Calculated properties

1. tin zinc antimonide (SnZn₂Sb₂) [I4cm]: PET-MAD-S 1.6 (machine-learned potential) (remark: without LO-TO splitting) ω_max(Γ) 209 1/cm
2. lanthanum scandium aluminum oxide (La₃ScAl₄O₁₂) [Im3̄m]: mBJ (remark: doubtful) orientationally averaged effective hole mass (harmonic average) 0.974 m₀
3. Ba₂NiB₂O₆(100) slab [C2/m], 12.3 Å slab: r2SCAN net magnetization 0.18 Bohr magnetons per atom
4. HfTiMoNi [P4mm], (110) surface, 9.0 Å film: r2SCAN work function Φ 4.18 eV
5. Rb₃TlLa₂In₂O₈ [C2/m]: r2SCAN formation energy per atom -2.16 eV atom⁻¹
6. Ac2NOCl [P3m1], neutral N vacancy, 30-atom cell, from the pure elements: SevenNet-l3i5 (machine-learned potential) defect formation energy 2.78 eV
7. HfVO4 [C2/m], N substituting for O (site 1 of 4), 1 in 24: PBEsol total magnetization of the cell 5 Bohr magnetons, largest atomic spin magnetic moment 0.744 Bohr magnetons
8. ordered Zr₀.₇₅Ti₀.₂₅Sb₀.₅As₀.₅ [P3m1], Ta_{Zr} (site 2 of 3), sublattice concentration 1/12: rev-vdW-DF2 electronic density of states near the Fermi level (within about 0.4 eV) 0.388 states/eV per atom
9. CaPd₂Ga₃ intermetallic [P6/mmm], Ta_{Ca}, sublattice concentration 1/6: HSE06 substitution energy E_sub 2.58 eV
10. SiBiTe₃ [P3̄1m], sheet, 2 layers thick: PBEsol+D3 ionization potential 5.12 eV
11. MgV₂P₂O₁₀ [C2/m], Fe_{V}, sublattice concentration 1/6: PBEsol (remark: doubtful: two programs disagree under PBEsol) substitution energy E_sub 4.02 eV
12. NbPd₆Zn intermetallic [P4/mmm], Nb_{Zn}⁰, 32-atom supercell, elemental reference states: MACE-MPA-0 (machine-learned potential) defect formation energy 0.06 eV
13. InSn intermetallic [P6̄m2], (112̄0) face, 19.4 Å slab: LDA (remark: doubtful: it includes the strain energy of another functional's geometry) surface energy σ 0.63 J m⁻²
14. ZnGa₂SSe₃ [P1], Hg_{Zn}, sublattice concentration 1/5: HSE06 (remark: doubtful: it includes the strain energy of another functional's geometry) substitution energy E_sub 1.19 eV
15. YbCuAl2 [C2/m]: PBEsol (remark: doubtful: the average over energy may be far from the value at the Fermi level itself, and can even change the other way) electronic density of states near the Fermi level (within about 0.4 eV) 2.594 states/eV per atom
16. KIBr [C2/m]: r2SCAN formation energy per atom -1.39 eV atom⁻¹
17. potassium thallium selenide (KTlSe₂) [I4/mcm], (100) face, 12.0 Å slab: r2SCAN surface energy σ 0.23 J m⁻²
18. sodium mercury selenide (Na₂HgSe₂) [I4/mmm]: HSE06 cell length a 4.263 Å, c-axis lattice parameter 16.52 Å, density 4.474 g/cc, average nearest-neighbor distance 2.673 Å, shortest interatomic distance 2.434 Å
19. BaMgO2 [Pnma], (010) surface, 8.7 Å film: HISS ionization potential 4.98 eV
20. yttrium copper gallium germanide (Y₂Cu₃GaGe₄) [P4̄m2], Ge_{Cu}⁰ (4-fold site), supercell size: 30 atoms: BEEF-vdW electronic density of states near the Fermi level (within about 0.4 eV) 0.336 states/eV per atom
21. zirconium copper arsenide (Zr₆CuAs₂) [P6̄2m], (101̄0) face, 6.4 Å slab: PBEsol surface energy σ 1.89 J m⁻²
22. titanium palladium antimonide (TiPd₅Sb) [P4/mmm], V_{Pd}⁰ (10-fold site), supercell size: 28 atoms: r2SCAN average outward displacement of the defect's nearest neighbors -0.042 Å, largest displacement magnitude among host-lattice atoms 0.104 Å
23. Co₂HfCSi [Cmcm], Cᵢ⁰, 30-atom supercell, elemental reference states: r2SCAN defect formation energy 2.52 eV
24. ordered InTe₀.₅S₀.₅ [Ima2]: LDA volume 26.5 Å³/atom